Q: What does r2SCAN with HSE06 band edges give for antisite hafnium on the strontium sublattice (Hf_{Sr}) in α-NaFeO2-type SrHfN2 (growth conditions giving the lowest defect formation energy) (remark: further charges may be stable)?
A: The formation energy ΔEf with the Fermi level at the center of the bandgap is -1.08 eV.

Task: estimate the r2SCAN+rVV10 result for IrAsTe4 (P2/m).
Answer: Ir-site Vzz 5.13 ×10²¹ V/m², η of the EFG at Ir 0.91, size of the Ir NMR quadrupolar coupling CQ 101 MHz and highest nuclear quadrupole resonance frequency of iridium 57.2 MHz

Task: estimate the DFT-r2SCAN result for SrCoRhAs2 (I-4m2).
Answer: paramagnetic Curie–Weiss temperature 77 K and minimum magnon velocity v_min 9.8 km s⁻¹

Task: estimate the DFT-HSE06 result for RbMnS2 (C2/c).
Answer: calculated band-gap energy 0.86 eV

Task: estimate the DFT-r2SCAN result for the 193Ir Mössbauer spectrum of Li2BiIrO6 (R3).
Answer: Ir Mössbauer ΔEQ 0.42 mm/s, Ir-site Vzz 2.74 ×10²¹ V/m² and η of the EFG at Ir 0.00

Q: What does r2SCAN+rVV10 with HSE06 band edges give for I41md NbAs(001) on Pnma BaI2(100) (remark: this method failed a lab check: a barrier's change between two metals on one substrate)?
A: The Schottky barrier to the conduction band is 1.42 eV.

Task: estimate the DFT-r2SCAN result for CaPtGa3 (Cmcm).
Answer: Pt-site Vzz 10.9 ×10²¹ V/m² and η of the EFG at Pt 0.27

Task: estimate the DFT-r2SCAN result for Ba3AuIn2 (C2/c).
Answer: Au-site Vzz -38.6 ×10²¹ V/m², η of the EFG at Au 0.22, size of the Au NMR quadrupolar coupling CQ 510 MHz and highest nuclear quadrupole resonance frequency of gold 257 MHz

Task: estimate the DFT-r2SCAN result for Sr8AuIn2 (C2/m).
Answer: D(EF) 0.61 per eV per atom and γ_bare 15.7 mJ/(mol K²)

Q: What does DFT-r2SCAN give for As14Te34Se52 glass (at.%)?
A: The zero-frequency dielectric constant is 14.178.

Q: What does DFT-r2SCAN give for BaPtIn (C2/m)?
A: The Pt-site Vzz is 32.1 ×10²¹ V/m² and the η of the EFG at Pt is 0.19.

Q: What does r2SCAN+rVV10 give for CsNpCl6 (P-1)?
A: The V/N is 30.3 Å³/atom.

Task: estimate the DFT-r2SCAN result for Mg4PtZn3 (P4/mmm).
Answer: Pt-site Vzz 1.40 ×10²¹ V/m² and η of the EFG at Pt 0.00

Task: estimate the DFT-r2SCAN result for MoFe4Ni (F-43m).
Answer: elastic modulus c12 92.0 GPa

Task: estimate the DFT-r2SCAN result for the 193Ir Mössbauer spectrum of Ti5Mn4Ir (P4/mmm).
Answer: Ir Mössbauer ΔEQ -1.63 mm/s, Ir-site Vzz -10.6 ×10²¹ V/m² and η of the EFG at Ir 0.00

Task: estimate the r2SCAN + spin-orbit coupling result for LaCo2Ru (R-3m).
Answer: orbital moment per Ru atom (M ∥ a) 0.030 Bohr magnetons

Q: What does DFT-r2SCAN give for Nb6VAl (Cmmm)?
A: The paramagnetic Curie–Weiss temperature is 165 K.

Task: estimate the r2SCAN + spin-orbit coupling result for Ni5Pt6Ga (Immm).
Answer: orbital moment per Ga atom (M ∥ a) -0.004 Bohr magnetons and orbital moment per Ga atom (M ∥ c) -0.004 Bohr magnetons

Q: What does r2SCAN+rVV10 give for PtAgSb6 (C2/m)?
A: The Pt-site Vzz is 2.76 ×10²¹ V/m², the η of the EFG at Pt is 0.54 and the η of the EFG at Ag is 0.16.

Task: estimate the DFT-r2SCAN result for the 193Ir Mössbauer spectrum of La2IrCuGe4 (Amm2).
Answer: Ir Mössbauer ΔEQ 0.49 mm/s, Ir-site Vzz 3.04 ×10²¹ V/m² and η of the EFG at Ir 0.49

Q: What does DFT-r2SCAN give for MgHfPd2Bi2 (I-42d)?
A: The Hf-site Vzz is -1.63 ×10²¹ V/m².

Q: What does r2SCAN + spin-orbit coupling give for NaCrVCl6 (P-31c)?
A: The magnetocrystalline anisotropy constant is -0.0082 MJ/m³ and the magnetocrystalline energy is -0.0053 meV per magnetic atom.

Q: What does r2SCAN + spin-orbit coupling give for L21 Ru2CrAl?
A: The orbital moment per Cr atom (M ∥ a) is 0.005 Bohr magnetons.

Task: estimate the r2SCAN with HSE06 band edges result for a titanium interstitial (Ti_{i}) in TiGeO4 (Cmmm) (growth conditions giving the lowest defect formation energy) (remark: further charges may be stable).
Answer: defect formation energy ΔHD,q (q = +4, EF = EV) -7.46 eV and defect formation energy ΔHD,q (q = +3, EF = EV) -4.88 eV